Computed values

1. MgHg2Se3 (space group Imm2), (100) surface, 4.3 Å film: SevenNet-l3i5 (machine-learned potential) specific surface energy 0.18 J m-2
2. Pd7Al3 (space group C2/m), (110) surface, 15.4 Å film: r²SCAN specific surface energy 1.76 J m-2
3. La3IrPt2 (space group C2/m, monoclinic), (100) surface, 20.6 Å film: PET-MAD-S 1.6 (machine-learned potential) specific surface energy 1.06 J m-2
4. YRuRhSn (space group F-43m, cubic), (110) surface, 6.9 Å film: PBEsol specific surface energy 1.53 J m-2
5. La6CO5 (space group C2/m), (010) surface, 5.5 Å film: MACE-MPA-0 (machine-learned potential) specific surface energy 0.96 J m-2
6. Sc4GaC2Bi (space group P-6m2, hexagonal), (11-20) surface, 5.0 Å film: LDA (remark: doubtful: it includes the strain energy of another functional's geometry) specific surface energy 1.67 J m-2
7. CsPbBr3 (space group Cmcm, orthorhombic), (100) surface, 8.9 Å film: HSE06 specific surface energy 0.14 J m-2
8. BaLa4 (space group I4/mmm), (101) surface, 7.3 Å film: PET-OMat-S (machine-learned potential) specific surface energy 0.56 J m-2
9. Ba3Ag2Sn2 (space group C2/m, monoclinic), (010) surface, 4.9 Å film: r2SCAN+SOC (remark: doubtful: it includes the strain energy of another functional's geometry) specific surface energy 0.62 J m-2
10. Zr3Ga3Al (space group C2/m), (100) surface, 9.7 Å film: HSE06 (remark: doubtful: it includes the strain energy of another functional's geometry) specific surface energy 1.71 J m-2
11. Ge3C2 (space group Imm2, orthorhombic), (110) surface, 4.9 Å film: SevenNet-l3i5 (machine-learned potential) specific surface energy 1.31 J m-2
12. CoPdNi3 (space group R3m, rhombohedral), (11-20) surface, 3.8 Å film: EAM (force field) specific surface energy 1.96 J m-2